DFT results

Compound  Space group  System  Method  Result
Ba$_2$N  No. 166  -  r2SCAN+rVV10  Wulff-shape surface energy Σγ_hkl A$_{hkl}$/ΣA_hkl 0.35 J/m²; equilibrium morphology flatness 1.01; elongation of the crystal's equilibrium form 1; energy of formation of a 5 nm nanocrystal -0.536 eV/atom
CsCa$_4$Nb$_5$WO$_{20}$  No. 2  -  DFT-r2SCAN  Wulff-shape surface energy Σγ_hkl A$_{hkl}$/ΣA_hkl 0.38 J/m²; Wulff area ratio A$_{hkl}$/A$_{total}$ for the dominant form 67 %; equilibrium morphology flatness 4.35; elongation of the crystal's equilibrium form 1.03; sphericity of the Wulff shape 0.64; energy of formation of a 5 nm nanocrystal -2.922 eV/atom
KSc$_5$Ir$_4$Au$_2$  No. 123  -  DFT-PBEsol  Wulff-shape surface energy Σγ_hkl A$_{hkl}$/ΣA_hkl 0.57 J/m²; Wulff area ratio A$_{hkl}$/A$_{total}$ for the dominant form 73 %; equilibrium morphology flatness 5.33; elongation of the crystal's equilibrium form 1; sphericity of the Wulff shape 0.59; energy of formation of a 5 nm nanocrystal -0.694 eV/atom
Y$_8$HfN$_8$F$_2$  No. 166  -  r2SCAN+rVV10  Wulff-shape surface energy Σγ_hkl A$_{hkl}$/ΣA_hkl 0.64 J/m²; Wulff area ratio A$_{hkl}$/A$_{total}$ for the dominant form 67 %; equilibrium morphology flatness 4.95; elongation of the crystal's equilibrium form 1; energy of formation of a 5 nm nanocrystal -2.229 eV/atom
Cs$_3$Nb$_9$Sb$_7$  No. 38  -  r2SCAN+rVV10  Wulff-shape surface energy Σγ_hkl A$_{hkl}$/ΣA_hkl 0.27 J/m²; Wulff area ratio A$_{hkl}$/A$_{total}$ for the dominant form 80 %; equilibrium morphology flatness 6.86; elongation of the crystal's equilibrium form 1.08; energy of formation of a 5 nm nanocrystal -0.256 eV/atom
HfSiO$_4$  No. 141  -  DFT-r2SCAN  Wulff-shape surface energy Σγ_hkl A$_{hkl}$/ΣA_hkl 1.41 J/m²; Wulff area ratio A$_{hkl}$/A$_{total}$ for the dominant form 53 %; equilibrium morphology flatness 1; elongation of the crystal's equilibrium form 1.42; sphericity of the Wulff shape 0.90; energy of formation of a 5 nm nanocrystal -3.324 eV/atom
BiSb3O6  Pnma  -  DFT-r2SCAN  Wulff-shape surface energy Σγ_hkl A$_{hkl}$/ΣA_hkl 0.11 J/m²; equilibrium morphology flatness 1.11; elongation of the crystal's equilibrium form 1.2; energy of formation of a 5 nm nanocrystal -1.355 eV/atom
Ba$_2$NiPtO$_6$  No. 147  -  r2SCAN+U  Wulff-shape surface energy Σγ_hkl A$_{hkl}$/ΣA_hkl 0.78 J/m²; equilibrium morphology flatness 1
Ti$_4$MoN$_6$  No. 12  -  DFT-r2SCAN  Wulff-shape surface energy Σγ_hkl A$_{hkl}$/ΣA_hkl 1.28 J/m²; Wulff area ratio A$_{hkl}$/A$_{total}$ for the dominant form 63 %; equilibrium morphology flatness 1.02; elongation of the crystal's equilibrium form 1.01; sphericity of the Wulff shape 0.82; energy of formation of a 5 nm nanocrystal -1.409 eV/atom
Ni$_{16}$CuSn$_3$GePTeSe  No. 107  -  DFT-r2SCAN  Wulff-shape surface energy Σγ_hkl A$_{hkl}$/ΣA_hkl 0.65 J/m²; Wulff area ratio A$_{hkl}$/A$_{total}$ for the dominant form 71 %; equilibrium morphology flatness 5.01; elongation of the crystal's equilibrium form 1; sphericity of the Wulff shape 0.62; energy of formation of a 5 nm nanocrystal -0.119 eV/atom
Ba$_3$Au$_3$C$_{16}$  No. 25  -  r2SCAN+rVV10  Wulff-shape surface energy Σγ_hkl A$_{hkl}$/ΣA_hkl 0.68 J/m²; Wulff area ratio A$_{hkl}$/A$_{total}$ for the dominant form 74 %; equilibrium morphology flatness 6.9; elongation of the crystal's equilibrium form 1.06; sphericity of the Wulff shape 0.53; energy of formation of a 5 nm nanocrystal -0.071 eV/atom
PbS  No. 14  -  r2SCAN+rVV10  Wulff-shape surface energy Σγ_hkl A$_{hkl}$/ΣA_hkl 0.33 J/m²; Wulff area ratio A$_{hkl}$/A$_{total}$ for the dominant form 46 %; equilibrium morphology flatness 1.87; elongation of the crystal's equilibrium form 1; sphericity of the Wulff shape 0.85; energy of formation of a 5 nm nanocrystal -0.556 eV/atom
Ho$_5$Ir$_4$Si$_{10}$  No. 127  face: (0 0 1)  DFT-r2SCAN  Wulff-shape surface energy Σγ_hkl A$_{hkl}$/ΣA_hkl 1.59 J/m²; Wulff area ratio A$_{hkl}$/A$_{total}$ for the dominant form 43 %; equilibrium morphology flatness 1.01; elongation of the crystal's equilibrium form 1; sphericity of the Wulff shape 0.96; energy of formation of a 5 nm nanocrystal -0.741 eV/atom
LiTa6Nb12C15S6  P-31m  -  DFT-r2SCAN  Wulff-shape surface energy Σγ_hkl A$_{hkl}$/ΣA_hkl 0.60 J/m²; Wulff area ratio A$_{hkl}$/A$_{total}$ for the dominant form 79 %; equilibrium morphology flatness 6.95; elongation of the crystal's equilibrium form 1; sphericity of the Wulff shape 0.52; energy of formation of a 5 nm nanocrystal -0.711 eV/atom
Ba$_2$TaP$_3$  No. 63  -  DFT-r2SCAN  Wulff-shape surface energy Σγ_hkl A$_{hkl}$/ΣA_hkl 0.56 J/m²; Wulff area ratio A$_{hkl}$/A$_{total}$ for the dominant form 40 %; equilibrium morphology flatness 1.09; elongation of the crystal's equilibrium form 1.37; sphericity of the Wulff shape 0.90; energy of formation of a 5 nm nanocrystal -1.024 eV/atom
Zr$_4$Si$_4$As$_2$SeS  No. 99  -  DFT-r2SCAN  Wulff-shape surface energy Σγ_hkl A$_{hkl}$/ΣA_hkl 0.61 J/m²; Wulff area ratio A$_{hkl}$/A$_{total}$ for the dominant form 71 %; equilibrium morphology flatness 4.62; elongation of the crystal's equilibrium form 1; sphericity of the Wulff shape 0.63; energy of formation of a 5 nm nanocrystal -0.923 eV/atom